{"compound": "Zr3TiWSi3", "space_group": "P-6c2, No. 188", "system": "Zr-site Hf, 1 out of 12", "method": "PBEsol", "substitutional energy [eV]": 0.09}
{"compound": "YbPt2", "space_group": "Fd-3m", "system": "Ir substituting for Pt, 1 in 16", "method": "PBEsol", "substitutional energy [eV]": 0.63}
{"compound": "Ru3AuAl4", "space_group": "Pmmm, No. 47", "system": "Al-site Si (next to 6 Al and 8 Ru), 1 out of 16", "method": "PBEsol", "substitutional energy [eV]": -0.02}
{"compound": "Ti4MoBi", "space_group": "C2/m, No. 12", "system": "Bi-site Pb, 1 out of 6", "method": "PET-MAD-S 1.6 (machine-learned potential)", "substitutional energy [eV]": 0.08}
{"compound": "cubic Laves phase TaCr2", "system": "Cr-site Mn, 1 out of 16", "method": "PBEsol", "substitutional energy [eV]": -0.14}
{"compound": "Mn3Fe4", "space_group": "R3", "system": "Ru substituting for Fe (site 2 of 2), 1 in 20", "method": "rMS-RPBEl", "remark": "doubtful: it includes the strain energy of another functional's geometry", "substitutional energy [eV]": 4.69}
{"compound": "chalcopyrite ZnGeAs2", "space_group": "I-42d, No. 122", "system": "Zn-site Se, 1 out of 16", "method": "LDA", "remark": "doubtful: it includes the strain energy of another functional's geometry", "substitutional energy [eV]": 2.08}
{"compound": "WMo5Al2", "space_group": "P-4m2", "system": "Ti substituting for W, 1 in 4", "method": "SevenNet-0 (machine-learned potential)", "substitutional energy [eV]": -0.84}
{"compound": "InGa5Se2S4", "space_group": "Cm, No. 8", "system": "Se-site Br (site 2 of 2), 1 out of 6", "method": "HSE06+D3(BJ)", "substitutional energy [eV]": 1.58}
{"compound": "ordered Ba0.5Ca0.5NiSi", "space_group": "P4mm, No. 99", "system": "Ba-site Lu, 1 out of 4", "method": "r2SCAN+SOC", "substitutional energy [eV]": -0.23}
{"compound": "KAgF6", "space_group": "R-3m, No. 166", "system": "Ag-site Cd, 1 out of 4", "method": "MACE-MPA-0 (machine-learned potential)", "substitutional energy [eV]": -0.47}
{"compound": "BaHf3N4", "space_group": "P63/mmc, No. 194", "system": "N-site Cl (3-fold site), 1 out of 24", "method": "r2SCAN", "remark": "doubtful", "substitutional energy [eV]": 1.94}
{"compound": "Cu2CdSiS4", "space_group": "Pmn21", "system": "Ta substituting for Cd, 1 in 4", "method": "r2SCAN+rVV10", "substitutional energy [eV]": 2.57}
{"compound": "B2 CoSi", "system": "Co-site Re, 1 out of 16", "method": "OFR2", "remark": "doubtful: it includes the strain energy of another functional's geometry", "substitutional energy [eV]": 0.71}
{"compound": "ordered In0.625Ga0.375Te0.25Se0.75", "space_group": "P1, No. 1", "system": "Se-site Bi (site 3 of 6), 1 out of 12", "method": "r2SCAN+D3(BJ)", "substitutional energy [eV]": 2.20}
{"compound": "α-V2O5", "space_group": "Pmmn, No. 59", "system": "O-site Ge (1-fold site), 1 out of 20", "method": "r2SCAN", "substitutional energy [eV]": 2.37}